Computed values

formula  symmetry  theory  result
Ag2PbZrCl8  No. 2  r2SCAN+rVV10  electrons per atom (filled shells, Ag 4d) 9.9; band centre from the valence band top (filled shells, Ag 4d) -1.82 eV; electrons per atom (filled shells, Pb 6s) 2.0; band centre from the valence band top (filled shells, Pb 6s) -6.78 eV; electrons per atom (filled shells, Pb 6p) 1.2; electrons per atom (filled shells, Zr 4d) 2.4
MnCoRh2  No. 123  DFT (r2SCAN)  electrons per atom (filled shells, Mn 3d) 5.5; band centre from the Fermi level (filled shells, Mn 3d) -2.66 eV; electrons per atom (filled shells, Co 3d) 7.5; band centre from the Fermi level (filled shells, Co 3d) -3.36 eV; electrons per atom (filled shells, Rh 4d) 8.4; band centre from the Fermi level (filled shells, Rh 4d) -2.77 eV
rock-salt GaTe  Fm-3m  DFT (r2SCAN)  electrons per atom (filled shells, Ga 4s) 1.5; band centre from the Fermi level (filled shells, Ga 4s) -5.51 eV; electrons per atom (filled shells, Ga 4p) 1.7; electrons per atom (filled shells, Te 5s) 1.7; band centre from the Fermi level (filled shells, Te 5s) -11.60 eV; electrons per atom (filled shells, Te 5p) 4.1
TiNb6In2  C2/m  DFT (r2SCAN)  electrons per atom (filled shells, Ti 3d) 2.7; band centre from the Fermi level (filled shells, Ti 3d) -1.27 eV; electrons per atom (filled shells, Nb 4d) 4.3; band centre from the Fermi level (filled shells, Nb 4d) -1.68 eV; electrons per atom (filled shells, In 5s) 1.0; band centre from the Fermi level (filled shells, In 5s) -6.38 eV
silver(I) selenide  No. 225  DFT (r2SCAN)  electrons per atom (filled shells, Ag 4d) 9.9; band centre from the Fermi level (filled shells, Ag 4d) -4.05 eV; electrons per atom (filled shells, Se 4p) 4.9; band centre from the Fermi level (filled shells, Se 4p) -3.56 eV
BaTeSe2  P2/m  r2SCAN+rVV10  electrons per atom (filled shells, Se 4p) 4.8; band centre from the valence band top (filled shells, Se 4p) -2.68 eV
La3In2Al2  C2/m  DFT (r2SCAN)  electrons per atom (filled shells, In 5p) 2.1; band centre from the Fermi level (filled shells, In 5p) -1.44 eV; electrons per atom (filled shells, Al 3p) 2.2; band centre from the Fermi level (filled shells, Al 3p) -2.01 eV
LaAg(SO4)2  No. 2  DFT (r2SCAN)  electrons per atom (filled shells, S 3p) 1.2; band centre from the valence band top (filled shells, S 3p) -7.07 eV; electrons per atom (filled shells, O 2p) 4.8; band centre from the valence band top (filled shells, O 2p) -3.79 eV
Zr4InC2P  No. 187  DFT (r2SCAN)  electrons per atom (filled shells, Zr 4d) 2.9; electrons per atom (filled shells, In 5s) 1.2; band centre from the Fermi level (filled shells, In 5s) -5.11 eV; electrons per atom (filled shells, In 5p) 2.2; band centre from the Fermi level (filled shells, In 5p) -2.02 eV; electrons per atom (filled shells, C 2p) 3.3
Rb3NaZn2F9  P-3m1  DFT (r2SCAN)  electrons per atom (filled shells, Rb 4p) 6.0; band centre from the Fermi level (filled shells, Rb 4p) -7.16 eV; electrons per atom (filled shells, Zn 3d) 9.8; band centre from the Fermi level (filled shells, Zn 3d) -4.04 eV; electrons per atom (filled shells, F 2p) 5.8; band centre from the Fermi level (filled shells, F 2p) -1.81 eV
Sr2Pt3GaSi4  No. 115  DFT (r2SCAN)  electrons per atom (filled shells, Pt 5d) 9.0; band centre from the Fermi level (filled shells, Pt 5d) -4.10 eV; electrons per atom (filled shells, Ga 4s) 1.1; band centre from the Fermi level (filled shells, Ga 4s) -7.09 eV; electrons per atom (filled shells, Ga 4p) 2.3; band centre from the Fermi level (filled shells, Ga 4p) -4.29 eV
AgNiPd2O6  No. 12  r2SCAN+U  electrons per atom (filled shells, O 2p) 4.8; band centre from the Fermi level (filled shells, O 2p) -4.07 eV
NaCu2PSe4  No. 121  DFT (r2SCAN)  electrons per atom (filled shells, Cu 3d) 9.8; band centre from the valence band top (filled shells, Cu 3d) -1.89 eV; electrons per atom (filled shells, P 3p) 3.0; electrons per atom (filled shells, Se 4p) 4.7; band centre from the valence band top (filled shells, Se 4p) -3.49 eV
AgTiVO5  C2/c  DFT (r2SCAN)  electrons per atom (filled shells, Ag 4d) 9.9; band centre from the valence band top (filled shells, Ag 4d) -1.26 eV; electrons per atom (filled shells, Ti 3d) 1.9; band centre from the valence band top (filled shells, Ti 3d) -4.07 eV; electrons per atom (filled shells, V 3d) 2.9; band centre from the valence band top (filled shells, V 3d) -4.47 eV
La5YCo3  C2/m  DFT (r2SCAN)  electrons per atom (filled shells, Co 3d) 8.0; band centre from the Fermi level (filled shells, Co 3d) -1.66 eV
Ba3Au4Zn7  No. 12  DFT (r2SCAN)  electrons per atom (filled shells, Ba 5p) 6.0; band centre from the Fermi level (filled shells, Ba 5p) -13.78 eV; electrons per atom (filled shells, Au 5d) 9.8; band centre from the Fermi level (filled shells, Au 5d) -4.70 eV; electrons per atom (filled shells, Zn 3d) 10; band centre from the Fermi level (filled shells, Zn 3d) -7.49 eV
AuAs2  No. 15  DFT (r2SCAN)  electrons per atom (filled shells, Au 5d) 9.5; band centre from the Fermi level (filled shells, Au 5d) -4.99 eV; electrons per atom (filled shells, As 4s) 1.8; band centre from the Fermi level (filled shells, As 4s) -11.48 eV; electrons per atom (filled shells, As 4p) 3.4; band centre from the Fermi level (filled shells, As 4p) -4.23 eV
Zr3Mn2Si3  No. 63  DFT (r2SCAN)  electrons per atom (filled shells, Zr 4d) 3.2; band centre from the Fermi level (filled shells, Zr 4d) -2.21 eV; electrons per atom (filled shells, Mn 3d) 5.8; band centre from the Fermi level (filled shells, Mn 3d) -2.65 eV; electrons per atom (filled shells, Si 3p) 3.1; band centre from the Fermi level (filled shells, Si 3p) -3.41 eV
sodium dithionate  No. 162  DFT (r2SCAN)  electrons per atom (filled shells, S 3p) 1.7; band centre from the valence band top (filled shells, S 3p) -6.47 eV; electrons per atom (filled shells, O 2p) 4.9; band centre from the valence band top (filled shells, O 2p) -2.87 eV
Mn3B2  P4/mbm  DFT (r2SCAN)  electrons per atom (filled shells, Mn 3d) 5.8; band centre from the Fermi level (filled shells, Mn 3d) -2.39 eV; electrons per atom (filled shells, B 2p) 2.7; band centre from the Fermi level (filled shells, B 2p) -4.67 eV
Ca2Zn3Al  No. 69  DFT (r2SCAN)  electrons per atom (filled shells, Zn 3d) 10; band centre from the Fermi level (filled shells, Zn 3d) -7.22 eV; electrons per atom (filled shells, Al 3p) 3.5; band centre from the Fermi level (filled shells, Al 3p) -1.77 eV
Ni6GeB2  No. 71  DFT (r2SCAN)  electrons per atom (filled shells, B 2p) 2.8; band centre from the Fermi level (filled shells, B 2p) -5.46 eV
Ru2Te3Se  Pm  r2SCAN+rVV10  electrons per atom (filled shells, Se 4p) 4.2; band centre from the Fermi level (filled shells, Se 4p) -4.47 eV
Y3Pd3InAl2  No. 38  DFT (r2SCAN)  electrons per atom (filled shells, Y 4d) 2.0; band centre from the Fermi level (filled shells, Y 4d) -2.30 eV; electrons per atom (filled shells, Pd 4d) 9.3; band centre from the Fermi level (filled shells, Pd 4d) -3.60 eV; electrons per atom (filled shells, In 5s) 1.1; band centre from the Fermi level (filled shells, In 5s) -5.88 eV